First-principles data

Si5Sn (I-4m2, tetragonal) by PET-MAD-S 1.6 (machine-learned potential) -> G_H 45.45 GPa, Hill-averaged Young's modulus 113.9 GPa, C11 141.9 GPa, C12 33.58 GPa, C13 54.55 GPa, C33 123.3 GPa
Ca2FeO2F2 (I4/mmm) by HSE06 -> G_H 52.07 GPa, Hill-averaged Young's modulus 134.2 GPa, C11 221.2 GPa, C12 130.4 GPa, C13 34.88 GPa, C33 158.9 GPa
MgSc3Cu2 (P4/mmm) by PET-MAD-S 1.6 (machine-learned potential) -> G_H 30.78 GPa, Hill-averaged Young's modulus 79.08 GPa, C11 111.3 GPa, C12 40.89 GPa, C13 49.88 GPa, C33 64.31 GPa
NaCuAsO4 (I-4, tetragonal) by MACE-MPA-0 (machine-learned potential) -> G_H 15.38 GPa, Hill-averaged Young's modulus 41.04 GPa, C11 107.2 GPa, C12 41.50 GPa, C13 35.20 GPa, C33 30.81 GPa
YGaTe3 (Cmc21) by rVV10 -> G_H 11.81 GPa, Hill-averaged Young's modulus 30.95 GPa, VRH Poisson's ratio 0.310
In4B2N4AsP (Cm, monoclinic) by PET-OMat-S (machine-learned potential) -> G_H 52.65 GPa, Hill-averaged Young's modulus 136.8 GPa, VRH Poisson's ratio 0.299, polycrystalline longitudinal elastic wave velocity v_l 5.546 km/s, isotropic aggregate V_S 2.968 km/s, Debye characteristic temperature from elastic data 401.2 K
Pt6SiGe3 (C2/m) by PET-OMat-S (machine-learned potential) -> G_H 54.28 GPa, Hill-averaged Young's modulus 147.3 GPa, highest phonon frequency at q = 0 for the cell used in the calculation 258.5 cm^-1, mixing enthalpy with respect to Cmcm Pt3Ge2 and Cmcm Pt3Si2 11.70 meV/atom, VRH Poisson's ratio 0.357, polycrystalline longitudinal elastic wave velocity v_l 4.101 km/s
MgPt2Ga (P4/mmm, tetragonal) by PET-OMat-S (machine-learned potential) -> G_H 58.92 GPa, Hill-averaged Young's modulus 156.0 GPa, C11 212.2 GPa, C12 118.4 GPa, C13 115.2 GPa, C33 206.2 GPa